With ωB97M-V//ωB97X-D3(BJ), we obtain for the vapor-phase ligand metathesis of NbCl5 with Ga(CH3)3 giving Nb(CH3)Cl4 and Ga(CH3)2Cl (remark: not checked against measurements) a 298 K reaction enthalpy of -37.1 kJ/mol, a reaction Gibbs energy Δ_rG at 100 °C and 1 bar of -42.8 kJ/mol, a reaction Gibbs energy Δ_rG at 200 °C and 1 bar of -44.5 kJ/mol, a reaction Gibbs energy Δ_rG at 300 °C and 1 bar of -46.2 kJ/mol and a reaction Gibbs energy Δ_rG at 400 °C and 1 bar of -48.0 kJ/mol.
With CCSD(T)//ωB97X-D3(BJ), we obtain for the gas-phase oxidative addition RhCp(CO) + GeH4 → RhH(GeH3)Cp(CO) (remark: the same calculation in ωB97M-V missed its lab check on transition metals' reaction enthalpies) a 298 K reaction enthalpy of -217.0 kJ/mol.
With PW6B95-D3(BJ)//ωB97X-D3(BJ), we obtain for the gas-phase protolysis Si(CH3)3(N(CH3)2) + PH3 → CH3N(CH3)Si(CH3)2PH2 + CH4 a 298 K reaction enthalpy of -29.5 kJ/mol.
Calculations on the gas-phase insertion BBr3 + SiHCl → BBr2SiHBrCl with PBE0-D3(BJ)//ωB97X-D3(BJ) yield a 298 K reaction enthalpy of -218.3 kJ/mol.